crystal; space group; system; functional; remark; result
sinoite (disilicon dinitride oxide); -; tantalum interstitial (Ta_i); G0W0@r²SCAN + r²SCAN relaxation energies; "a lower state may be missing; spin-orbit coupling matters here, and is left out; less sure for a partly filled d or f shell; an unsure finite-size correction; the host's gap may be too narrow; not converged with the cell's size; not checked against measurements"; (2-/3-) triple acceptor level above the valence band 6.46 eV
nitrogen substituting for oxygen in amorphous indium zinc oxide with In:Zn = 1:5; -; at an O site originally bonded to Zn at 1.94 Å, In at 2.09 Å, In at 2.25 Å; r2SCAN; "a learned potential made the glass; not checked against measurements, and a related check on crystals missed; one site in one model; may include the glass's own relaxation"; (+/-) transition level above the valence band 0.85 eV
cubic ordered In0.75Al0.25As; P-43m, #215; titanium interstitial (Ti_i), an ordered alloy; r²SCAN+rVV10 with HSE06 band edges; "a lower state may be missing; spin-orbit coupling matters here, and is left out; less sure for a partly filled d or f shell; a charge may not be stable; an unsure finite-size correction"; "(4+/3+) transition level above the valence band 0.13 eV; (4+/3+) transition level below the conduction band 0.91 eV"
monoclinic ordered Sc0.125Al0.875N; Cm, #8; phosphorus incorporated on the nitrogen sublattice (P_N), an ordered alloy, on the 2a site with 4 Al neighbours at a mean 1.94 Å; DD-RSH-CAM; an unsure finite-size correction; "(6+/2+) transition level above the valence band 1.23 eV; (6+/2+) transition level below the conduction band 4.79 eV"